Calculated properties

DFT (PBEsol) gives YHf2 in R-3m a N(E) within ~0.2 eV of E_F of 1.219 states/eV per atom, a mean Fermi velocity ⟨v_F⟩ of 2.869 10⁵ m/s, a G_Hill of 38.65 GPa, a VRH Young's modulus of 99.22 GPa, a C11 of 129.2 GPa and a C12 of 58.60 GPa.